Calculated properties

Crystal & Symmetry & Case & Method & Remark & Enthalpy of formation [eV atom⁻¹] \\
\hline
FeCo2Zn & Fm-3m & - & MACE-MPA-0 (machine-learned potential) & - & -0.05 \\
HfLi2AgAuHg & Pc & 2 + 2 superlattice & DFT (r2SCAN) & - & -0.18 \\
TaV5 & P-3m1 & - & DFT (LDA) & doubtful: it includes the strain energy of another functional's geometry & 0.06 \\
AgIn3SbAsSe2 & Pmm2 & 3:3 superlattice & DFT-PBEsol & - & -0.23 \\
LiBa2CuO4 & P4/mmm & - & DFT (r2SCAN) & - & -2.06 \\
TiWRu6Al4 & Pmmm & 1 + 1 superlattice & vdW-DF & doubtful: it includes the strain energy of another functional's geometry & -0.59 \\
Ca2Sn2AsP & P4mm & - & hybrid DFT (HSE06) & - & -0.79 \\
Zn2VSe2S2 & P-4 & 2 + 2 superlattice & DFT-PBEsol & - & -0.57 \\
Au4AgIn & Cmmm & - & mBEEF & doubtful: it includes the strain energy of another functional's geometry & -0.11 \\
Ta4ReWMnCr & Pmm2 & 1 + 1 superlattice & TM & doubtful: it includes the strain energy of another functional's geometry & -0.19 \\
Rb2Zn2AsP & P-6m2 & 1:1 superlattice & optB88-vdW & - & -0.51 \\
CrFeIr6 & P4/mmm & 1 + 1 superlattice & DFT-PBEsol & - & -0.13 \\
Hf2AuIn & I4/mmm & - & DFT-PBEsol & - & -0.36 \\
Y2RuZnB & P4/mmm & - & hybrid DFT (HSE06) & doubtful: it includes the strain energy of another functional's geometry & -0.37 \\
La2ZnCdSi2 & Imm2 & 1:1 superlattice & DFT (r2SCAN) & - & -0.64 \\
AuGaS2 & I-42d & - & PET-MAD-S 1.6 (machine-learned potential) & - & -0.46 \\